First-principles data

Crystal & System & Theory & Remark & Result \\
\hline
hexagonal 2H-MoSe₂ (P63/mmc) with Mo sites 4.17% occupied by Hf (6.7×10²⁰ dopants/cm³) & bulk layered crystal, periodic array of neutral dopants, at the undoped r2SCAN+rVV10 lattice & r²SCAN+rVV10 & not checked against measurements; rough, as the carriers share unlike valleys & mean linear lattice strain if the cell were freed 0.123 %; lattice strain along c if the cell were freed -0.827 %; lattice strain perpendicular to c if the cell were freed 0.598 %; linear lattice strain per dopant density 1.83 Å³; calculated change in the band gap from the dopants' lattice strain alone -0.051 eV \\
hexagonal 2H-MoTe₂ (P63/mmc) with Mo sites 4.17% occupied by V (5.4×10²⁰ dopants/cm³) & bulk layered crystal, periodic array of neutral dopants, at the undoped r2SCAN+rVV10 lattice & r²SCAN+rVV10 & not checked against measurements; rough, as the carriers share unlike valleys & mean linear lattice strain if the cell were freed -0.101 %; lattice strain along c if the cell were freed -0.612 %; lattice strain perpendicular to c if the cell were freed 0.155 %; linear lattice strain per dopant density -1.86 Å³; calculated change in the band gap from the dopants' lattice strain alone -0.036 eV \\
rutile GeO₂:Si (P42/mnm) with Si_Ge on 4.17% of Ge sites, 1.5×10²¹ cm⁻³ & periodic array of neutral dopants, at the undoped r2SCAN lattice & DFT-r2SCAN & not checked against measurements & mean linear lattice strain if the cell were freed -0.234 %; lattice strain along c if the cell were freed -0.294 %; lattice strain perpendicular to c if the cell were freed -0.204 %; linear lattice strain per dopant density -1.57 Å³; calculated change in the band gap from the dopants' lattice strain alone 0.101 eV \\
germanium-doped AlSb (F-43m) with a dopant concentration of 5.4×10²⁰ atoms/cm³ (3.12% of the antimony replaced) & periodic array of neutral dopants, at the undoped r2SCAN+rVV10 lattice & DFT-r2SCAN & not checked against measurements & mean linear lattice strain if the cell were freed -0.220 %; linear lattice strain per dopant density -4.11 Å³; calculated change in the band gap from the dopants' lattice strain alone -0.009 eV \\